Relaxed structures from a DFT study of interstitial O near the interface of Hf0.5Zr0.5O2/SiO2 on Si(001)

They can include metastable forms and reference structures, such as a clean host or a free molecule. Learned potentials proposed many of the starting structures, and made any amorphous part.

A periodic cell (H4Hf17O131Si122Zr16, charge -1, net moment 1 μB), relaxed in r2SCAN:
290
Lattice="10.8885 0 0 0 10.8885 0 1.0861 -0.355 38.0228" pbc="T T T"
O 2.851 2.779 0.252
Si 4.03 3.904 0.294
O 8.314 8.153 0.293
Si 9.459 9.304 0.266
Si 2.012 7.083 0.358
Si 4.118 9.436 0.418
Si 1.588 1.773 0.451
Si 7.197 6.997 0.503
Si 7.513 1.835 0.561
Si 9.195 3.619 0.607
Si 2.841 0.093 1.637
Si 0.252 8.183 1.556
Si 8.491 0.066 1.735
Si 5.686 2.828 1.673
Si 3.03 5.511 1.746
Si 8.319 5.415 1.816
Si 5.638 8.238 1.76
Si 0.095 2.809 1.892
Si 4.284 1.421 2.986
Si 9.794 6.832 3.002
Si 1.539 9.568 3.006
Si 1.567 4.202 3.083
Si 4.345 6.851 3.141
Si 7.043 9.614 3.053
Si 9.783 1.335 3.217
Si 6.936 4.143 3.176
Si 5.64 0.069 4.401
Si 2.938 2.779 4.394
Si 2.918 8.233 4.408
Si 8.413 8.205 4.383
Si 0.267 -0.015 4.507
Si 8.353 2.748 4.469
Si 0.219 5.531 4.46
Si 5.651 5.509 4.549
Si 1.614 1.411 5.798
Si 6.988 1.4 5.8
Si 4.26 4.122 5.813
Si 9.742 4.132 5.791
Si 1.577 6.885 5.795
Si 7.066 6.875 5.813
Si 9.746 9.536 5.805
Si 4.295 9.585 5.775
Si 8.374 0.034 7.13
Si 0.223 2.766 7.149
Si 2.959 0.057 7.176
Si 5.642 2.769 7.156
Si 2.92 5.512 7.152
Si 8.399 5.489 7.18
Si 0.214 8.198 7.18
Si 5.671 8.23 7.153
Si 4.323 1.415 8.536
Si 9.725 1.4 8.49
Si 7.005 4.121 8.509
Si 1.572 4.154 8.501
Si 4.306 6.847 8.506
Si 9.753 6.846 8.547
Si 1.58 9.567 8.511
Si 7.04 9.582 8.513
Si 11.065 0.014 9.847
Si 2.965 2.824 9.848
Si 5.707 0.06 9.881
Si 8.352 2.746 9.87
Si 5.661 5.484 9.883
Si 11.108 5.48 9.897
Si 2.962 8.22 9.874
Si 8.377 8.212 9.893
Si 1.573 1.419 11.077
Si 9.687 4.129 11.202
Si 1.595 6.857 11.226
Si 7.006 6.852 11.241
Si 4.377 9.566 11.21
Si 7.034 1.392 11.301
Si 4.328 4.136 11.284
Si 9.712 9.571 11.28
Si 2.993 0.132 12.403
Si 11.059 2.69 12.433
Si 2.974 5.547 12.613
Si 8.358 5.504 12.608
Si 11.117 8.206 12.593
Si 8.332 -0.01 12.715
Si 5.688 2.763 12.679
Si 5.701 8.213 12.66
Si 1.521 4.08 13.694
Si 1.696 9.643 13.718
Si 9.793 1.356 13.924
Si 4.289 1.347 13.953
Si 7.031 4.15 14.041
Si 9.75 6.861 13.97
Si 4.275 6.931 14.056
Si 7.014 9.515 14.191
Si 0.573 0.207 15.145
Si 2.616 2.569 15.062
Si 10.957 5.215 15.1
Si 8.736 2.986 15.214
Si 3.288 8.784 15.202
Si 5.096 10.431 15.267
Si 5.866 5.777 15.352
Si 8.261 7.885 15.526
O 1.567 1.425 15.582
O 9.858 4.107 15.653
O 7.072 6.798 15.744
H 0.875 5.833 16.17
O 3.022 3.466 16.339
O 8.169 2.2 16.51
O 11.187 10.213 16.486
O 2.459 8.599 16.615
H 5.365 -0.03 16.667
O 5.156 5.407 16.749
O 8.897 8.124 17.009
Si 1.28 9.343 17.486
Si 2.58 3.445 17.914
O 6.472 3.516 17.907
Si 7.879 2.713 18.042
O 1.067 4.046 18.043
O 10.026 5.936 17.968
Si 5.34 4.645 18.174
O 11.24 8.244 18.191
Si 9.797 7.515 18.256
O 2.652 1.91 18.356
O 9.243 3.502 18.439
O 1.996 10.29 18.547
O 3.832 4.212 18.614
Si 10.501 4.529 18.666
O 7.559 1.474 18.975
O 5.97 5.576 19.317
Si 2.1 0.793 19.38
O 9.095 7.762 19.694
O 0.609 1.296 19.787
O 6.802 10.02 19.879
O 10.717 4.752 20.22
Si 7.641 0.475 20.254
O 9.246 0.197 20.43
O 3.058 0.62 20.637
Si 6.38 5.167 20.857
Si 10.511 0.993 21.028
O 7.821 4.475 21.019
O 4.151 8.137 21.044
Hf 6.011 8.754 21.179
Si 9.23 7.968 21.327
O 5.27 4.11 21.412
O 3.226 5.723 21.471
O 7.139 1.128 21.623
O 6.362 6.611 21.587
O 10.351 8.961 21.773
O 10.086 2.348 21.865
Zr 9.686 4.407 21.858
O 2.802 3.156 22.04
Si 3.186 7.258 22.01
O 1.695 7.806 21.98
Si 3.839 4.378 22.102
O 9.367 6.531 22.099
O 7.858 8.502 22.056
O 11.331 0.295 22.24
Hf 3.084 1.063 22.569
O 5.508 10.051 22.558
O 11.301 4.74 23.106
Zr 0.876 9.2 23.144
O 2.797 10.024 23.239
O 4.79 1.705 23.439
Zr 7.585 6.66 23.437
Hf 6.606 0.788 23.526
O 3.704 7.293 23.591
O 1.684 1.809 23.77
O 3.823 4.599 23.762
O 6.445 4.995 23.835
O 8.858 4.812 23.929
Hf 10.503 1.526 23.957
O 8.462 1.898 24.006
Hf 1.881 3.814 24.156
O 6.005 7.618 24.293
Zr 4.534 9.248 24.29
Zr 10.473 5.977 24.688
O 11.582 7.805 24.66
O 10.802 10.634 24.746
O 8.877 7.398 24.801
O 6.415 10.13 24.899
Hf 5.011 5.909 24.98
Zr 7.471 3.579 25.061
O 11.006 3.029 25.258
O 3.937 0.165 25.355
O 6.485 1.747 25.397
O 1.452 5.446 25.379
Zr 4.477 2.176 25.776
O 2.67 3.075 25.911
O 3.469 8.593 25.893
O 5.531 4.03 25.982
Hf 2.034 7.222 26.21
O 6.827 6.196 26.332
O 3.728 6.038 26.534
O 8.812 9.653 26.467
O 10.012 5.928 26.634
Hf 8.508 7.481 26.843
Hf 10.635 10.433 26.821
Zr 6.897 10.368 26.869
O 1.583 0.76 27.006
O 7.978 3.665 26.959
O 9.99 1.434 27.084
O 1.301 9.075 27.064
Zr 3.177 10.314 27.108
Hf 0.976 2.664 27.182
O 4.474 1.353 27.569
O 5.094 9.669 27.618
O 7.179 8.581 27.884
Zr 6.553 4.963 27.952
O 7.238 1.052 28.138
O 1.828 6.769 28.199
O 10.063 7.801 28.177
O 10.391 3.816 28.284
Hf 8.855 2.416 28.41
O 2.233 3.746 28.413
Zr 3.457 5.439 28.597
O 8.183 5.998 28.621
O 4.916 3.884 28.651
Hf 10.105 5.769 28.848
O 5.222 6.557 28.838
O 10.586 10.302 28.941
Zr 11.714 8.503 29.15
O 2.729 9.728 29.155
Zr 5.568 1.866 29.255
Hf 5.708 8.502 29.296
O 0.884 1.839 29.521
O 7.276 3.369 29.458
O 5.456 -0.189 29.981
O 3.701 1.585 30.102
O 9.18 1.81 30.346
Hf 2.304 2.98 30.3
O 11.087 6.882 30.322
O 2.873 5.125 30.483
O 7.247 8.265 30.477
Zr 10.831 0.463 30.683
Hf 3.638 10.455 30.725
O 9.537 4.62 30.863
O 4.446 8.542 31.023
O 11.647 9.357 31.066
O 5.807 2.584 31.378
Zr 7.873 3.229 31.452
O 1.928 0.833 31.786
O 1.024 3.709 31.787
Si 7.619 8.451 32.006
Si 10.542 4.499 32.103
O 3.44 3.398 32.229
O 7.095 4.969 32.196
Hf 11.06 7.838 32.245
O 9.08 7.88 32.323
O 2.358 7.24 32.372
O 9.848 0.157 32.46
O 7.411 9.992 32.454
Si 4.788 2.638 32.627
Zr 2.47 5.212 32.553
O 7.758 1.751 32.798
O 11.153 5.808 32.818
O 6.457 7.628 32.905
O 3.23 9.858 32.895
Si 8.361 0.279 33.044
Hf 4.07 7.969 32.98
O 4.234 1.166 33.082
O 4.716 5.947 33.062
Si 2.73 0.485 33.157
O 9.759 3.576 33.23
Si 6.363 5.971 33.188
O 5.404 3.358 33.979
O 11.177 8.73 34.056
O 1.918 0.79 34.498
O 2.403 5.228 34.556
O 7.174 5.861 34.629
O 8.208 0.09 34.688
Si 9.964 3.455 34.857
O 3.437 7.656 34.93
O 11.484 2.907 35.258
O 9.62 4.923 35.449
O 9.263 7.48 35.42
O 8.782 2.535 35.453
O 3.463 2.584 35.53
Si 5.085 2.844 35.479
Si 2.459 6.511 35.519
Si 10.762 8.155 35.469
Si 1.937 1.991 35.574
Si 8.471 6.077 35.569
Si 7.778 1.276 35.67
O 6.17 1.628 35.701
O 11.85 7.045 35.924
O 5.418 3.863 36.739
O 10.784 9.27 36.717
O 2.898 5.922 37.009
O 1.845 1.309 37.066
O 7.847 6.028 37.096
O 8.115 0.794 37.192
H 5.853 9.65 37.236
H 10.813 3.725 37.337
O 4.113 7.947 38.013

A periodic cell (H4Hf17O131Si122Zr16, charge -2), relaxed in r2SCAN:
290
Lattice="10.8885 0 0 0 10.8885 0 1.0861 -0.355 38.0228" pbc="T T T"
O 2.906 2.734 0.208
O 8.346 8.103 0.236
Si 9.496 9.252 0.234
Si 4.093 3.852 0.293
Si 1.639 1.736 0.434
Si 2.028 7.027 0.386
Si 4.135 9.371 0.429
Si 7.558 1.771 0.513
Si 7.223 6.961 0.5
Si 9.222 3.567 0.606
Si 0.271 8.139 1.542
Si 2.861 0.042 1.624
Si 5.729 2.755 1.638
Si 8.524 0.009 1.697
Si 3.07 5.452 1.73
Si 8.336 5.369 1.799
Si 5.666 8.187 1.76
Si 0.134 2.754 1.87
Si 4.314 1.368 2.976
Si 9.813 6.785 2.998
Si 1.557 9.52 3.004
Si 7.073 9.571 3.047
Si 1.598 4.15 3.08
Si 4.371 6.797 3.142
Si 9.809 1.281 3.197
Si 6.961 4.082 3.16
Si 5.664 0.017 4.391
Si 2.964 2.726 4.381
Si 0.244 5.482 4.447
Si 2.938 8.18 4.398
Si 8.434 8.157 4.373
Si 8.38 2.692 4.451
Si 5.675 5.449 4.537
Si 0.282 10.824 4.5
Si 1.635 1.361 5.794
Si 7.009 1.353 5.797
Si 4.279 4.071 5.814
Si 9.764 4.081 5.785
Si 1.593 6.836 5.796
Si 7.085 6.824 5.81
Si 4.314 9.534 5.773
Si 9.761 9.486 5.807
Si 8.387 -0.015 7.13
Si 0.242 2.716 7.144
Si 2.934 5.46 7.149
Si 5.687 8.177 7.149
Si 2.976 0.008 7.172
Si 5.662 2.72 7.155
Si 8.419 5.439 7.174
Si 0.229 8.148 7.18
Si 4.334 1.372 8.541
Si 9.741 1.35 8.494
Si 1.585 4.103 8.511
Si 7.025 4.073 8.515
Si 4.316 6.799 8.509
Si 1.592 9.521 8.516
Si 7.049 9.535 8.521
Si 9.767 6.795 8.555
Si 5.712 0.017 9.887
Si 11.079 -0.03 9.853
Si 8.372 2.697 9.875
Si 2.973 2.772 9.863
Si 5.67 5.434 9.88
Si 11.116 5.426 9.908
Si 2.968 8.17 9.876
Si 8.389 8.165 9.897
Si 1.577 1.372 11.108
Si 9.705 4.068 11.232
Si 1.601 6.807 11.239
Si 7.009 6.804 11.244
Si 4.365 9.533 11.218
Si 7.044 1.351 11.31
Si 4.338 4.096 11.297
Si 9.725 9.525 11.29
Si 2.978 0.075 12.44
Si 11.079 2.641 12.484
Si 8.352 5.447 12.607
Si 2.984 5.506 12.63
Si 5.694 8.177 12.641
Si 11.121 8.154 12.605
Si 8.344 -0.049 12.719
Si 5.696 2.723 12.69
Si 1.555 4.038 13.752
Si 1.677 9.585 13.778
Si 4.293 1.309 13.967
Si 9.786 1.305 13.976
Si 9.737 6.804 13.966
Si 7.025 4.117 14.073
Si 4.274 6.922 14.061
Si 7.01 9.469 14.169
Si 2.636 2.507 15.119
Si 10.957 5.181 15.108
Si 0.561 0.149 15.207
Si 8.733 2.955 15.244
Si 3.297 8.765 15.255
Si 5.112 10.393 15.266
Si 5.846 5.767 15.351
Si 8.241 7.847 15.493
O 1.565 1.371 15.583
O 9.87 4.066 15.682
O 7.061 6.762 15.816
H 0.882 5.818 16.163
O 3.023 3.242 16.501
O 8.169 2.201 16.569
O 11.259 10.254 16.626
H 5.401 -0.069 16.664
O 5.024 5.414 16.706
O 2.526 8.641 16.715
O 8.933 8.185 16.937
Si 1.347 9.368 17.609
O 6.424 3.602 17.835
O 9.991 5.974 17.868
Si 2.501 3.363 18.043
Si 7.81 2.78 18.057
O 0.999 4.02 18.059
Si 5.238 4.664 18.13
Si 9.795 7.554 18.193
O 11.26 8.248 18.237
O 9.16 3.581 18.496
Si 10.447 4.597 18.638
O 2.477 1.924 18.737
O 3.766 4.199 18.658
O 2.085 10.245 18.738
O 7.364 1.601 19.025
O 5.859 5.625 19.258
O 9.017 7.789 19.602
Si 2.064 0.687 19.707
O 6.486 10.166 19.962
O 11.432 0.905 20.166
O 10.691 4.981 20.16
Si 7.427 0.583 20.284
O 8.994 0.175 20.386
Si 6.285 5.301 20.8
O 3.022 0.597 20.986
O 7.748 4.709 21.059
Si 10.172 0.976 21.166
Si 9.224 8.096 21.203
Hf 5.913 8.897 21.346
O 9.811 2.527 21.432
O 5.208 4.237 21.419
O 6.25 6.784 21.455
O 10.413 9.078 21.486
O 7.044 1.245 21.69
O 3.18 5.796 21.691
Zr 9.675 4.453 21.762
O 4.049 8.301 21.866
O 7.839 8.657 21.959
O 9.377 6.707 22.082
Si 3.845 4.42 22.249
O 1.461 7.716 22.227
O 2.828 3.166 22.256
Si 2.942 7.233 22.392
O 5.33 10.36 22.615
O 10.499 0.397 22.652
Hf 3.173 1.111 22.939
O 11.246 4.694 23.096
Zr 11.494 9.331 23.179
Zr 7.566 6.702 23.267
O 2.495 10.029 23.325
Hf 6.552 0.898 23.6
O 4.942 2.05 23.604
O 1.462 1.777 23.771
O 8.823 4.905 23.836
O 6.425 5.105 23.77
O 3.807 4.672 23.885
O 8.484 2.01 24.038
O 5.843 7.678 24.021
O 3.314 7.254 24.052
Hf 1.812 3.802 24.202
Zr 4.383 9.243 24.154
Hf 10.413 1.434 24.515
Zr 10.43 6.063 24.598
O 8.68 7.478 24.746
O 11.441 7.879 24.687
O 6.203 10.172 24.911
Zr 7.511 3.667 24.951
Hf 5.018 5.996 24.997
O 10.736 10.408 24.957
O 3.71 0.445 25.065
O 1.407 5.528 25.291
O 11.055 3.165 25.434
O 6.588 1.717 25.572
O 2.752 3.046 25.937
O 5.625 4.127 25.876
Zr 4.641 2.309 26.031
Hf 2.098 7.317 25.979
O 3.688 8.809 26.024
O 6.697 6.274 26.321
O 9.813 5.999 26.475
O 8.506 9.682 26.508
O 3.731 6.123 26.568
O 1.392 0.814 26.83
O 8.061 3.701 26.845
Hf 8.285 7.556 26.783
Zr 6.696 10.531 26.838
O 9.831 1.304 26.854
Zr 2.971 10.527 26.903
O 1.369 9.072 26.975
Hf 10.42 10.148 26.969
Hf 1.096 2.762 27.281
O 4.773 0.687 27.394
O 6.422 8.692 27.642
O 1.371 6.548 27.845
Zr 6.564 4.848 27.859
O 10.021 8.09 27.872
O 5.147 3.172 28.069
O 7.381 0.987 28.229
O 10.441 3.89 28.191
Hf 8.92 2.421 28.29
O 2.413 3.853 28.403
O 8.201 6.101 28.447
Hf 10.202 5.922 28.547
Zr 3.259 5.817 28.606
O 5.323 6.141 28.922
O 2.584 10.264 28.947
O 3.263 7.815 29.044
Zr 1.179 8.486 29.034
O 10.703 10.306 28.992
Zr 5.718 1.684 29.295
O 1.041 1.941 29.383
O 7.375 3.403 29.395
Hf 5.488 8.2 29.401
O 5.334 10.425 29.651
O 3.833 1.568 30.07
O 11.11 7.022 30.13
O 9.365 1.851 30.212
Hf 2.47 3.04 30.28
O 7.156 8.098 30.398
O 2.966 5.136 30.481
Zr 11 0.53 30.605
Hf 3.544 10.411 30.616
O 9.633 4.624 30.841
O 1.19 9.365 30.982
O 4.535 8.646 31.197
O 5.937 2.516 31.33
Zr 8.018 3.297 31.371
O 2.037 0.913 31.724
O 1.15 3.708 31.757
Si 7.689 8.429 31.874
Si 10.669 4.521 32.05
O 7.132 4.967 32.147
Hf 11.19 7.906 32.12
O 9.203 7.956 32.081
O 3.606 3.431 32.172
O 7.514 10.008 32.233
O 9.977 0.073 32.31
O 2.46 7.264 32.386
O 7.972 1.755 32.639
Si 4.922 2.626 32.593
Zr 2.604 5.24 32.554
O 11.289 5.873 32.672
Si 8.483 0.252 32.898
O 6.63 7.638 32.905
O 4.33 1.169 33.045
O 3.205 9.887 32.963
Si 2.808 0.539 33.124
O 4.798 6.015 33.064
Hf 4.099 8.04 33.095
O 9.903 3.64 33.217
Si 6.448 5.991 33.163
O 5.524 3.342 33.947
O 11.181 8.691 33.982
O 1.95 0.892 34.419
O 8.281 0.073 34.538
O 2.471 5.213 34.541
O 7.222 5.808 34.606
Si 10.06 3.474 34.845
O 3.449 7.643 35
O 11.582 2.968 35.271
O 9.267 7.463 35.35
O 8.891 2.49 35.351
Si 10.772 8.125 35.41
O 3.567 2.58 35.485
Si 5.195 2.82 35.455
O 9.657 4.912 35.464
Si 2.467 6.475 35.543
Si 7.888 1.234 35.584
O 6.279 1.593 35.623
Si 2.024 2.028 35.56
Si 8.498 6.056 35.568
O 11.838 6.987 35.846
O 5.516 3.809 36.731
O 10.816 9.218 36.671
O 1.926 1.295 37.019
O 2.865 5.877 37.025
O 8.233 0.746 37.097
O 7.86 6.017 37.078
H 5.871 9.587 37.243
H 10.833 3.673 37.334
O 4.141 7.875 38.003

A periodic cell (H4Hf17O131Si122Zr16, charge -2), relaxed in r2SCAN:
290
Lattice="10.8885 0 0 0 10.8885 0 1.0861 -0.355 38.0228" pbc="T T T"
O 2.846 2.77 0.227
Si 4.024 3.899 0.31
O 8.304 8.149 0.269
Si 9.45 9.302 0.282
Si 2.001 7.085 0.38
Si 4.105 9.432 0.436
Si 1.582 1.77 0.463
Si 7.187 6.998 0.516
Si 7.502 1.831 0.583
Si 9.181 3.613 0.624
Si 2.828 0.09 1.64
Si 0.24 8.183 1.552
Si 8.484 0.06 1.735
Si 5.674 2.825 1.672
Si 3.023 5.508 1.741
Si 8.305 5.417 1.817
Si 5.628 8.233 1.765
Si 0.091 2.805 1.892
Si 4.274 1.418 2.994
Si 9.785 6.831 3.009
Si 1.528 9.563 3.012
Si 1.559 4.202 3.091
Si 4.337 6.844 3.148
Si 7.033 9.612 3.062
Si 9.777 1.331 3.221
Si 6.926 4.139 3.18
Si 5.629 0.065 4.4
Si 2.928 2.778 4.39
Si 2.909 8.228 4.404
Si 8.404 8.204 4.38
Si 0.259 -0.017 4.507
Si 8.345 2.743 4.463
Si 0.212 5.531 4.458
Si 5.644 5.506 4.549
Si 1.607 1.409 5.8
Si 6.979 1.399 5.8
Si 4.25 4.119 5.815
Si 9.733 4.129 5.79
Si 1.567 6.884 5.798
Si 7.059 6.874 5.817
Si 9.737 9.534 5.808
Si 4.285 9.58 5.777
Si 8.365 0.033 7.125
Si 0.215 2.764 7.143
Si 2.912 5.511 7.147
Si 5.663 8.227 7.149
Si 2.951 0.055 7.171
Si 5.634 2.767 7.151
Si 8.393 5.486 7.176
Si 0.206 8.197 7.177
Si 4.316 1.413 8.535
Si 9.718 1.398 8.489
Si 6.997 4.119 8.508
Si 1.564 4.152 8.499
Si 4.297 6.845 8.506
Si 9.746 6.843 8.547
Si 1.572 9.565 8.511
Si 7.033 9.581 8.512
Si 11.057 0.013 9.841
Si 2.958 2.822 9.841
Si 5.7 0.057 9.875
Si 8.344 2.744 9.861
Si 5.653 5.482 9.876
Si 11.101 5.478 9.892
Si 2.954 8.218 9.869
Si 8.37 8.211 9.887
Si 1.565 1.419 11.074
Si 9.679 4.126 11.2
Si 1.587 6.855 11.225
Si 6.998 6.851 11.238
Si 4.368 9.567 11.208
Si 7.027 1.391 11.297
Si 4.321 4.135 11.28
Si 9.705 9.569 11.277
Si 2.985 0.132 12.393
Si 11.05 2.689 12.423
Si 2.968 5.545 12.607
Si 8.35 5.504 12.597
Si 11.11 8.206 12.587
Si 8.326 -0.01 12.708
Si 5.681 2.762 12.67
Si 5.693 8.21 12.651
Si 1.515 4.076 13.69
Si 1.689 9.645 13.715
Si 4.281 1.347 13.945
Si 9.786 1.357 13.922
Si 7.024 4.15 14.037
Si 9.742 6.86 13.966
Si 4.271 6.927 14.055
Si 7.008 9.513 14.184
Si 0.567 0.21 15.133
Si 2.611 2.564 15.05
Si 10.947 5.212 15.086
Si 8.73 2.989 15.202
Si 3.284 8.783 15.189
Si 5.863 5.776 15.34
Si 5.088 10.427 15.253
Si 8.252 7.884 15.515
O 1.563 1.425 15.589
O 9.85 4.108 15.66
O 7.065 6.797 15.757
H 0.862 5.829 16.161
O 3.019 3.461 16.335
O 8.166 2.206 16.509
O 11.179 10.221 16.486
O 2.458 8.607 16.613
H 5.35 -0.036 16.657
O 5.16 5.397 16.746
O 8.888 8.124 17.007
Si 1.274 9.348 17.472
Si 2.579 3.445 17.904
O 6.47 3.509 17.932
Si 7.881 2.711 18.037
O 1.067 4.048 18.05
O 10.021 5.939 17.982
Si 5.337 4.642 18.168
Si 9.793 7.522 18.247
O 11.237 8.248 18.187
O 2.646 1.913 18.361
O 9.242 3.501 18.45
O 3.829 4.21 18.614
O 1.982 10.289 18.551
Si 10.5 4.529 18.663
O 7.575 1.468 18.976
O 5.96 5.574 19.32
Si 2.09 0.793 19.373
O 9.101 7.772 19.696
O 0.6 1.299 19.79
O 6.799 10.024 19.889
O 10.715 4.747 20.223
Si 7.64 0.48 20.259
O 9.241 0.194 20.459
O 3.044 0.621 20.637
Si 6.371 5.166 20.856
Si 10.512 0.995 21.036
O 7.813 4.479 21.033
O 4.142 8.143 21.058
Hf 6.007 8.752 21.179
Si 9.229 7.971 21.326
O 5.262 4.109 21.421
O 3.22 5.727 21.482
O 7.128 1.138 21.624
O 6.351 6.61 21.59
O 10.34 8.965 21.795
O 10.087 2.348 21.879
Zr 9.684 4.41 21.854
O 2.79 3.162 22.049
Si 3.179 7.261 22.021
O 1.688 7.807 21.993
Si 3.832 4.38 22.109
O 9.366 6.532 22.101
O 7.853 8.497 22.056
O 11.346 0.3 22.243
Hf 3.06 1.066 22.565
O 5.515 10.044 22.565
O 11.294 4.742 23.114
Zr 0.871 9.204 23.155
O 2.796 10.027 23.247
O 4.771 1.694 23.435
Zr 7.58 6.659 23.434
Hf 6.595 0.792 23.524
O 3.696 7.295 23.603
O 1.675 1.815 23.784
O 3.818 4.6 23.77
O 6.437 4.997 23.84
O 8.85 4.817 23.934
Hf 10.496 1.533 23.966
O 8.455 1.9 24.012
Hf 1.874 3.819 24.164
O 6.002 7.619 24.296
Zr 4.53 9.252 24.296
Zr 10.465 5.981 24.694
O 11.574 7.81 24.671
O 8.868 7.399 24.804
O 10.795 10.638 24.751
O 6.408 10.137 24.909
Hf 5.007 5.913 24.987
Zr 7.464 3.583 25.065
O 10.997 3.035 25.268
O 3.932 0.166 25.368
O 6.471 1.758 25.388
O 1.445 5.451 25.385
Zr 4.467 2.177 25.781
O 2.662 3.079 25.92
O 3.466 8.596 25.901
O 5.524 4.034 25.99
Hf 2.031 7.225 26.218
O 6.819 6.2 26.338
O 3.722 6.04 26.539
O 8.807 9.654 26.473
O 10.003 5.93 26.638
Hf 8.501 7.482 26.848
Hf 10.63 10.434 26.829
Zr 6.891 10.367 26.879
O 1.577 0.761 27.009
O 7.971 3.667 26.962
O 9.984 1.435 27.09
O 1.297 9.078 27.071
Zr 3.17 10.316 27.12
Hf 0.97 2.666 27.193
O 4.471 1.357 27.574
O 5.086 9.67 27.63
O 7.172 8.581 27.889
Zr 6.546 4.963 27.957
O 7.232 1.056 28.139
O 1.827 6.776 28.206
O 10.057 7.802 28.182
O 10.384 3.82 28.288
Hf 8.849 2.419 28.417
O 2.226 3.751 28.419
Zr 3.451 5.441 28.608
O 8.175 6.002 28.625
O 4.909 3.887 28.656
O 5.217 6.559 28.844
Hf 10.096 5.772 28.859
O 10.579 10.304 28.946
Zr 11.706 8.505 29.16
O 2.72 9.737 29.167
Zr 5.563 1.87 29.265
Hf 5.701 8.502 29.308
O 0.878 1.843 29.518
O 7.27 3.372 29.462
O 5.456 -0.18 29.989
O 3.694 1.589 30.101
O 9.177 1.814 30.347
Hf 2.296 2.983 30.309
O 11.082 6.883 30.325
O 2.869 5.123 30.489
O 7.243 8.266 30.482
Zr 10.826 0.467 30.69
Hf 3.638 10.461 30.737
O 9.532 4.626 30.863
O 4.442 8.548 31.026
O 11.632 9.358 31.073
O 5.796 2.593 31.381
Zr 7.865 3.235 31.463
O 1.918 0.838 31.785
O 1.015 3.709 31.791
Si 7.614 8.449 32.013
Si 10.533 4.501 32.108
O 3.431 3.397 32.234
O 7.086 4.973 32.196
Hf 11.054 7.842 32.263
O 9.074 7.875 32.321
O 2.352 7.24 32.371
O 9.84 0.163 32.461
O 7.408 9.99 32.457
Si 4.78 2.64 32.635
Zr 2.463 5.211 32.57
O 7.746 1.748 32.787
O 11.148 5.809 32.82
O 6.449 7.628 32.908
O 3.214 9.858 32.893
Hf 4.059 7.969 32.994
Si 8.353 0.28 33.052
O 4.226 1.159 33.064
O 4.708 5.948 33.064
Si 2.717 0.487 33.161
O 9.745 3.579 33.228
Si 6.356 5.971 33.198
O 5.396 3.355 33.984
O 11.16 8.737 34.061
O 1.907 0.792 34.497
O 2.4 5.235 34.561
O 7.167 5.861 34.632
O 8.198 0.096 34.69
Si 9.953 3.456 34.863
O 3.424 7.658 34.927
O 11.475 2.906 35.248
O 8.765 2.538 35.441
O 9.611 4.927 35.443
O 9.25 7.482 35.409
O 3.452 2.584 35.513
Si 5.077 2.845 35.494
Si 2.449 6.515 35.536
Si 10.747 8.163 35.482
Si 1.928 1.989 35.584
Si 8.461 6.08 35.583
Si 7.769 1.276 35.685
O 6.16 1.622 35.696
O 11.836 7.043 35.91
O 5.411 3.862 36.744
O 10.776 9.27 36.724
O 2.886 5.931 37.016
O 1.839 1.306 37.067
O 7.837 6.029 37.1
O 8.115 0.798 37.197
H 10.785 3.704 37.342
H 5.844 9.649 37.254
O 4.103 7.945 38.008
